Calculated properties

1. amorphous SiO2 with 4.1 OH per nm², reaction O-H* + Mo(NtBu)2(NMe2)2 → O-Mo(NtBu)2(NMe2)* + HNMe2 (Mo(NtBu)2(NMe2)2 = bis(tert-butylimido)bis(dimethylamido)molybdenum) at a full inhibitor layer of bis(dimethylamino)dimethylsilane (bound by SiMe2(NMe2)2 + H* → SiC4H12N* + C2H7N; 2.1 per nm²), less one molecule per cell,, 1.45 nm² cell, gas at 10 Pa: transition-state theory on HSE06-D3(BJ)//r2SCAN+rVV10 (remark: not checked against measurements; from a constrained structure, not a true saddle; one patch of a glass that a learned potential made; the reference layer relaxed to a lower form; the slab has a lower form; with estimated vibrations) Arrhenius parameter E_a for the rate constant from the adsorbed state at 250 °C 0.39 eV, log10(k/s⁻¹) from the adsorbed state at 250 °C 4.0, log10 of the rate constant of the reverse reaction in s⁻¹ at 250 °C 5.1, log10 of the probability of reaction per gas-surface collision at 250 °C -7.2